Computed values

wurtzite AlN (P63mc), Os on Al's site, in its lowest form at each charge | r²SCAN (remark: not checked against measurements) | lowest principal elastic dipole moment at charge +1 and EF = Ev (positive sign: defect expands the lattice) 4.4 eV | intermediate principal value of the elastic dipole tensor (positive = expansive) for charge state +1, Fermi level at the VBM 4.4 eV | maximum eigenvalue of the elastic dipole tensor Pij for q = +1 and EF = E_VBM (positive = expansive) 6.7 eV
Si2 on Ru(10-15) | RPBE//rev-vdW-DF2 (remark: the same calculation in rev-vdW-DF2 missed its lab check; an adsorbate's atoms are at most weakly bonded to each other) | formation energy referenced to gas-phase SiH4 and H2 -3.67 eV
amorphous HfO2 between W(110) electrodes, W atom (bonded to 2 O at 2.18 to 2.22 Å and 10 W at 2.65 to 3.32 Å; in the electrode's outer plane) in a stack | PBEsol ΔSCF on r2SCAN geometries (remark: atoms' shifts narrowly missed their lab check; one small model of the interface; the stack has a lower, rebuilt form) | EB(W 4f7/2) relative to EF, calibrated to one measured peak 31.50 eV | shift in W 4f binding energy from its average over the electrode's interior tungsten atoms 0.36 eV | initial-state ΔBE(W 4f) vs. mean line in the electrode interior 0.50 eV | final-state relaxation contribution to the W 4f binding-energy shift with respect to the average line inside the electrode -0.14 eV
N2 adsorbed on Si-CH3-terminated a-SiO2 (4.1 Si-CH3 nm⁻²), coverage 0.69 per nm², intact | ωB97M-V//r2SCAN+rVV10 (remark: not checked against measurements; one small patch, and a learned potential made the glass) | binding energy to the surface (negative if bound) -0.20 eV
dissociation of gas-phase HfH⁺ into Hf⁺ and H | ωB97M-V//ωB97X-D3(BJ) (remark: not checked against measurements; includes a large, rough spin-orbit shift; spin-contaminated; an atom's spin-orbit lowering may be too small) | dissociation energy D_0 2.44 eV
F-covered W(110) (8.0 F atoms per nm² on the terrace), etch step *WOF3 + *F → WOF4(g) (the W is an adatom, and takes F from the terrace), 1.13 nm² cell | rev-vdW-DF2//r2SCAN+rVV10 (remark: not checked against measurements) | ΔE_rxn (to separated products) 3.05 eV | ΔE_rxn before desorption of the products 0.88 eV | energy change on desorption of the gaseous product 2.17 eV
YNiC2 (No. 38), r2SCAN structure, axes a < b < c | HSE (remark: the lattice has imaginary phonons at 295 K in one or more functionals) | ballistic conductance per unit area across the (111) plane 0.417 ×10¹⁵ S/m²
YRu2Ge2 (No. 139), r2SCAN structure | PBEsol + Boltzmann transport with a constant mean free path (remark: not checked against measurements) | relative resistivity change in a transverse magnetic field (orbital effect, averaged over three axes, B times mean free path of 100 T nm) 0.69 % | relative resistivity change in a transverse magnetic field (orbital effect, averaged over three axes, B times mean free path of 1000 T nm) 20 % | longitudinal orbital MR (three-axis average, field × mean free path = 100 T nm) 0.24 % | longitudinal orbital MR (three-axis average, field × mean free path = 1000 T nm) 7.0 %
Ge–Sb pair (neutral atoms, isolated), lowest electronic state found, spin-unrestricted | scalar-relativistic r2SCAN | net number of unpaired electrons at 0.3 Å 1 | net number of unpaired electrons at 0.35 Å 1 | net number of unpaired electrons at 0.4 Å 3 | net number of unpaired electrons at 0.45 Å 3 | net number of unpaired electrons at 0.5 Å 3 | net number of unpaired electrons at 0.7 Å 1
beta-Si3N4, Pt_i, net spin 1 μB at charge +1 and 0 μB at charge 0 | HSE06 + one-dimensional multiphonon theory (remark: the carrier changes its orbital on the way; one vibration describes it poorly; from an extrapolated curve; other routes probably dominate; depends on where the coupling is taken; such values missed their lab check badly, and real capture can be far faster) | hole capture cross-section σp at room temperature via direct multiphonon emission, defect charge q = 0 before capture 6e-19 cm² | hole capture cross-section σp at 150 K via direct multiphonon emission, defect charge q = 0 before capture 4.5e-19 cm² | hole capture cross-section σp at 450 K via direct multiphonon emission, defect charge q = 0 before capture 8.4e-19 cm² | Cp (300 K, direct multiphonon capture, defect charge q = 0 before capture) 7e-12 cm³/s | thermal activation energy of σp near 300 K, hole capture by the defect in charge state 0 0.02 eV
aqueous cleavage of the Si-C bond of Si(OH)3-CH2SiH3 (a cluster model of SiC or SiCO) by two HF, 3 further explicit waters, etchant at 1 mol/L, its parts already together, associative path | r2SCAN-D4/SMD//B3LYP-D4 (remark: this method missed its lab check; the change with temperature is unreliable) | log10 of the Eyring rate constant per bond (s⁻¹) at 80 °C and 1 M preassociated etchant -10.7
BN (No. 216), Ni_B, neutral, 3 unpaired electrons, 1e20 defects/cm³ | r2SCAN + T-matrix and Boltzmann transport (remark: this method missed its lab check; leaves out scattering by the defect's spin or reorientation) | mean defect-induced phonon scattering rate at 3 THz 0.56 ns⁻¹ | mean defect-induced phonon scattering rate at 4 THz 2.5 ns⁻¹ | mean defect-induced phonon scattering rate at 6 THz 65 ns⁻¹ | mean defect-induced phonon scattering rate at 8 THz 450 ns⁻¹ | mean defect-induced phonon scattering rate at 12 THz 70 ns⁻¹ | mean defect-induced phonon scattering rate at 16 THz 95 ns⁻¹
interstitial C at the coincidence interface of tetragonal MoSi2(110) with TiN(001), one solute atom per 1.06 nm², matched at 6:12 surface cells, rotated by 1.7°, TiN strained by 2.7% and -3.8% | r²SCAN (remark: this method missed its lab check; an idealized interface, with no sites tried inside the TiN) | change in ideal work of separation per segregant atom, Rice-Wang thermodynamic model, segregant on the MoSi2 fracture surface (negative if embrittling) -0.66 eV | ΔW_sep/A, solute on the MoSi2 fracture surface -0.10 J m-2
Si2N2O in non-crystalline form, reaction Si-N + H2O → Si-OH + H-N of one molecule with one Si-N bond, at one 1.87 Å bond picked for a low product, with the attacked Si bonded to 1 O and 3 N, and the leaving N to 3 Si at angles of 89° and 153° to the bond | r2SCAN+rVV10 (remark: this method missed its lab check on reaction energies; a learned potential made the glass) | reaction Gibbs energy at 25 °C and 1 bar partial pressure of each gas -1.38 eV | reaction Gibbs energy at 400 °C and 1 bar partial pressure of each gas -0.73 eV | reaction Gibbs energy at 900 °C and 1 bar partial pressure of each gas 0.09 eV
CHCHCHCHCC on Mo(110) | optB88-vdW//rev-vdW-DF2 (remark: the same calculation in rev-vdW-DF2 missed its lab check) | formation energy referenced to gas-phase CH4 and H2 4.55 eV
Σ11 (995)/(-3 -3 13)[1-10] asymmetric tilt grain boundary in diamond-cubic Si | GGA-PBEsol (remark: not checked against measurements; may not be converged) | work of separation per unit area 2.52 J m-2